Simulation summary

Formula; Theory; Remark; Adsorption energy from the free atom (negative if bound) [eV]
single phosphorus atom on the (0001) face of rhenium; RPBE; not checked against measurements; -4.823